Computed values

| crystal | symmetry | theory | result |
|---|---|---|---|
| tetragonal GaMo | P4/nmm | DFT (r2SCAN) | ⟨q_Bader⟩(Mo) 0.09 e; ⟨q_Bader⟩(Ga) -0.09 e |
| monoclinic Ba2ClF7Ni2 | P21/m | r2SCAN+U | ⟨q_Bader⟩(Ba) 1.73 e; ⟨q_Bader⟩(Ni) 1.44 e; ⟨q_Bader⟩(Cl) -0.73 e; ⟨q_Bader⟩(F) -0.80 e |
| monoclinic BaLaInO4 (barium lanthanum indate) | P21/c | DFT (r2SCAN) | ⟨q_Bader⟩(Ba) 1.57 e; ⟨q_Bader⟩(La) 2.07 e; ⟨q_Bader⟩(In) 1.92 e; ⟨q_Bader⟩(O) -1.39 e |
| orthorhombic BaCu2S2 | Fddd | DFT (r2SCAN) | ⟨q_Bader⟩(Ba) 1.43 e; ⟨q_Bader⟩(Cu) 0.42 e; ⟨q_Bader⟩(S) -1.14 e |
| VP2O7 | P-1 | r2SCAN+U | ⟨q_Bader⟩(V) 2.36 e; ⟨q_Bader⟩(P) 3.90 e; ⟨q_Bader⟩(O) -1.45 e |
| triclinic C18H10Cl2O2 | P-1 | r2SCAN+rVV10 | ⟨q_Bader⟩(C) 0.11 e; ⟨q_Bader⟩(H) 0.08 e; ⟨q_Bader⟩(O) -1.17 e; ⟨q_Bader⟩(Cl) -0.24 e |
| MgCoGa3 | Pnma | DFT (r2SCAN) | ⟨q_Bader⟩(Mg) 1.55 e; ⟨q_Bader⟩(Co) -0.84 e; ⟨q_Bader⟩(Ga) -0.24 e |
| monoclinic CoDy2Si2 | C2/m | DFT (r2SCAN) | ⟨q_Bader⟩(Dy) 1.42 e; ⟨q_Bader⟩(Co) -0.64 e; ⟨q_Bader⟩(Si) -1.10 e |
| triclinic S2Se2VY | P-1 | r2SCAN+rVV10 | ⟨q_Bader⟩(Y) 1.99 e; ⟨q_Bader⟩(V) 1.50 e; ⟨q_Bader⟩(Se) -0.78 e; ⟨q_Bader⟩(S) -0.96 e |
| monoclinic NaO6Si2Y | C2/c | DFT (r2SCAN) | ⟨q_Bader⟩(Na) 0.90 e; ⟨q_Bader⟩(Y) 2.33 e; ⟨q_Bader⟩(Si) 3.31 e; ⟨q_Bader⟩(O) -1.64 e |
| tetragonal Ag7Al | P4/mmm | DFT (r2SCAN) | ⟨q_Bader⟩(Ag) -0.15 e; ⟨q_Bader⟩(Al) 1.02 e |
| ZnInGa2 | P4/mmm | DFT (r2SCAN) | ⟨q_Bader⟩(Zn) 0.04 e; ⟨q_Bader⟩(In) 0.14 e; ⟨q_Bader⟩(Ga) -0.09 e |
| triclinic C15H13ClN2O3 | P-1 | r2SCAN+rVV10 | ⟨q_Bader⟩(C) 0.25 e; ⟨q_Bader⟩(H) 0.26 e; ⟨q_Bader⟩(O) -1.24 e; ⟨q_Bader⟩(N) -1.32 e; ⟨q_Bader⟩(Cl) -0.77 e |
| hexagonal Hf6NiTe2 | P-62m | DFT (r2SCAN) | ⟨q_Bader⟩(Hf) 0.91 e; ⟨q_Bader⟩(Ni) -2.01 e; ⟨q_Bader⟩(Te) -1.74 e |
| trigonal CoO6Pd2 | P-31m | r2SCAN+U+rVV10 | ⟨q_Bader⟩(Co) 1.65 e; ⟨q_Bader⟩(Pd) 1.50 e; ⟨q_Bader⟩(O) -0.78 e |
| monoclinic AgNa3O6Sn2 | C2/m | DFT (r2SCAN) | ⟨q_Bader⟩(Na) 0.87 e; ⟨q_Bader⟩(Ag) 0.55 e; ⟨q_Bader⟩(Sn) 2.47 e; ⟨q_Bader⟩(O) -1.35 e |
| tetragonal AgBaCa | I4mm | DFT (r2SCAN) | ⟨q_Bader⟩(Ba) 0.86 e; ⟨q_Bader⟩(Ca) 0.78 e; ⟨q_Bader⟩(Ag) -1.64 e |
| monoclinic C6Ti5Zr | C2/m | DFT (r2SCAN) | ⟨q_Bader⟩(Zr) 1.98 e; ⟨q_Bader⟩(Ti) 1.79 e; ⟨q_Bader⟩(C) -1.82 e |
| orthorhombic AlCuRu | Cmmm | DFT (r2SCAN) | ⟨q_Bader⟩(Ru) -1.82 e; ⟨q_Bader⟩(Cu) -0.17 e; ⟨q_Bader⟩(Al) 1.99 e |
| orthorhombic Ag2P2S11Ti2 | Pnma | r2SCAN+rVV10 | ⟨q_Bader⟩(Ag) 0.51 e; ⟨q_Bader⟩(Ti) 1.80 e; ⟨q_Bader⟩(P) 1.57 e; ⟨q_Bader⟩(S) -0.71 e |
| orthorhombic Ag4AlAu | Cmmm | DFT (r2SCAN) | ⟨q_Bader⟩(Ag) -0.08 e; ⟨q_Bader⟩(Au) -0.99 e; ⟨q_Bader⟩(Al) 1.30 e |
| rhombohedral GaMgRu2Sc4 | R-3m | DFT (r2SCAN) | ⟨q_Bader⟩(Sc) 1.42 e; ⟨q_Bader⟩(Mg) 1.37 e; ⟨q_Bader⟩(Ru) -2.89 e; ⟨q_Bader⟩(Ga) -1.28 e |
| orthorhombic AgZn4 | Immm | DFT (r2SCAN) | ⟨q_Bader⟩(Ag) -0.33 e; ⟨q_Bader⟩(Zn) 0.08 e |
| cubic Co2NTa4 | Fd-3m | DFT (r2SCAN) | ⟨q_Bader⟩(Ta) 0.94 e; ⟨q_Bader⟩(Co) -0.93 e; ⟨q_Bader⟩(N) -1.88 e |
| rhombohedral Al3Gd | R-3m | DFT (r2SCAN) | ⟨q_Bader⟩(Gd) 1.15 e; ⟨q_Bader⟩(Al) -0.38 e |
| orthorhombic La3Ni9Si2 | Immm | DFT (r2SCAN) | ⟨q_Bader⟩(La) 1.42 e; ⟨q_Bader⟩(Ni) -0.47 e; ⟨q_Bader⟩(Si) 0.00 e |
| tetragonal Bi3Pd12Zn | P4/mmm | DFT (r2SCAN) | ⟨q_Bader⟩(Pd) -0.22 e; ⟨q_Bader⟩(Zn) 0.53 e; ⟨q_Bader⟩(Bi) 0.70 e |
| rhombohedral C2InNaO6 | R-3 | DFT (r2SCAN) | ⟨q_Bader⟩(Na) 0.90 e; ⟨q_Bader⟩(In) 2.09 e; ⟨q_Bader⟩(C) 2.38 e; ⟨q_Bader⟩(O) -1.29 e |
| monoclinic FP5Y6 | C2/m | DFT (r2SCAN) | ⟨q_Bader⟩(Y) 1.81 e; ⟨q_Bader⟩(P) -1.98 e; ⟨q_Bader⟩(F) -0.93 e |
| OsOF3 | Cmcm | r2SCAN+rVV10 | ⟨q_Bader⟩(Os) 2.64 e; ⟨q_Bader⟩(O) -0.81 e; ⟨q_Bader⟩(F) -0.61 e |
| monoclinic Au2Zn5 | C2/c | DFT (r2SCAN) | ⟨q_Bader⟩(Au) -0.97 e; ⟨q_Bader⟩(Zn) 0.39 e |
| monoclinic Ac2CrMgO6 | P21/c | r2SCAN+U | ⟨q_Bader⟩(Mg) 1.75 e; ⟨q_Bader⟩(Cr) 2.07 e; ⟨q_Bader⟩(Ac) 2.28 e; ⟨q_Bader⟩(O) -1.40 e |